Computed values

PBEsol predicts that Si: the Si(001) surface with 1 Br, 1 Cl, 1 Si and 1 H added, structure a00e02 has an E − E_initial of -0.31 eV.